Calculated properties

According to r²SCAN, AlPd₂Sr(010) surface (space group Pmmn, No. 59) (slab thickness = 6.9 Å) has a surface energy of 1.12 J/m2. At the SG4 level, a (010)-oriented surface of CdSnO₃ (cadmium metastannate) (space group P2₁/m, No. 11) (slab thickness = 11.4 Å) shows an ionization energy of 5.58 eV. According to PBEsol, niobium replacing cobalt in AlCoMn₂ (space group F4̄3m, No. 216) (1 out of 8) (remark: doubtful) has a substitution energy of 2.11 eV. At the r²SCAN level, Al₂GaV₅(100) surface (space group I4/mmm, No. 139) (slab thickness = 3.7 Å) shows a mean distance to the nearest neighbour of 2.506 Å, a distance between the film's outermost nuclei of 2.511 Å and a shortest distance between two atoms of 2.403 Å. According to PBEsol, O₈Ru₂TaV (space group Imm2, No. 44) has a bulk modulus of 268 GPa. According to HSE06, CoFePt(100) surface (space group I4mm, No. 107) (slab thickness = 4.0 Å) has a density of states within about 0.2 eV of the Fermi level of 0.285 states/eV per atom, a spin polarisation near the Fermi level of -7.11 % and a largest spin moment on one atom of 3.420 μB. According to MACE-MPA-0 (machine-learned potential), antimony replacing arsenic (site 1 of 2) in AsGa₃NP (space group Cm, No. 8) (1 out of 6) has a substitution energy of 0.71 eV. At the r²SCAN level, silver replacing gold in AuRu₂Y₅ (space group Fmmm, No. 69) (1 out of 4) shows a density of states within about 0.4 eV of the Fermi level of 0.762 states/eV per atom. At the r2SCAN+D4 level, a two-dimensional (2D) nanosheet of AsCdISr (space group R3̄m, No. 166) (1 monolayer) shows a mean electron effective mass of 0.10 m_e. According to r2SCAN+rVV10, a neutral vacant selenium site (site 1 of 4) in CrRbSe₄Sn (space group Pm, No. 6) (periodic cell with 28 atoms) (remark: doubtful: the moment doesn't fit the electron count, so bands are partly filled on this k-mesh) has a calculated gap between filled and empty levels of 0.000 eV. According to r²SCAN, a neutral ruthenium-on-aluminum antisite (next to 5 Al, 5 Cu and 1 Ru) in Al₅Cu₄Ru (space group Cm, No. 8) (periodic cell with 30 atoms) has a mean outward shift of the defect site's first shell of neighbours of -0.030 Å and a largest shift of a host atom of 0.226 Å. According to SevenNet-l3i5 (machine-learned potential), F₆GaLiTl₂ (space group P3̄m1, No. 164) has a formation energy of -2.42 eV/atom.